Ti4C2AsSe [P-6m2] was studied in PBEsol+SOC, where its computed band gap equals 0.00 eV.
Within DFT-HSE06, Al1 As2 In2 Sb1 [P3m1] (constrained to the In2AlP2Sb lattice) is found to have a computed band gap of 0.37 eV.